Calculated properties

With DFT (r2SCAN), we obtain for Mn5Fe [Cmmm] (remark: doubtful) a formation energy of 0.10 eV atom⁻¹.
With DFT-PBEsol, we obtain for Cd2 Hg1 Pb1 S1 Te3 [Pm] a bulk modulus of 40 GPa.